DFT results

Task: estimate the GGA-PBEsol result for Fe3Co3Zn2C2 (P4mm) (-2% biaxial strain in the (001) plane).
Answer: lattice constant a 3.632 angstrom, lattice parameter c 7.496 angstrom, mass per unit volume 8.381 g/cm3, mean nearest-neighbour distance 1.977 angstrom, shortest C–neighbor distance in the first coordination shell 1.816 angstrom and distance from carbon to the furthest atom in its first coordination sphere 1.884 angstrom

Q: What does PET-OMAD-S (machine-learned potential) give for BaCaW2O8 (I-4) (-0.5% biaxial strain in the (001) plane)?
A: The volume per atom is 15 Å³/atom.

Task: estimate the GGA-PBE result for monoclinic ZrO2 (P21/c) (+2.25% biaxial strain in the (001) plane, other dimensions held) (remark: doubtful).
Answer: m<sub>e</sub>* 1.75 m₀

Task: estimate the GGA-PBEsol result for CaPb2Sn3O9 (P4mm).
Answer: calculated electronic band gap 1.3 eV

Task: estimate the GGA-PBEsol result for ordered Ga<sub>0.5</sub>In<sub>0.5</sub>Sb (Ima2).
Answer: E<sub>f</sub> -0.1 eV/atom

When unstrained Mn3Ge (phase not stated) is measured, the band gap is 0 eV (a metal, no gap).
Q: What does revPBE give for Mn3Ge (Pm-3m) (on the lattice of Ni3Ge)?
A: The calculated electronic band gap is 0.0 eV.

Q: What does GGA-PBEsol give for the Mn-Fe-Pt-Ni compound MnFePt<sub>2</sub>Ni<sub>4</sub> (C2/m) (ε = +2.25% along [001], all other strain components zero)?
A: The density of states N(E) averaged over approximately E<sub>F</sub> ± 0.2 eV is 0.740 states/eV per atom, the spin polarisation of the electronic states near the Fermi level is -40.95 % and the highest spin moment of any atom is 3.440 μB.

Task: estimate the GGA-PBE result for the praseodymium lanthanum aluminum silicide PrLaAl<sub>2</sub>Si<sub>2</sub> (Imm2).
Answer: mass per unit volume 4.815 g/cm3, mean nearest-neighbour distance 2.715 angstrom, lattice constant a 4.275 angstrom, b lattice parameter 4.277 angstrom, lattice parameter c 14.71 angstrom and mean distance between the praseodymium site and the 12 closest atoms 3.256 angstrom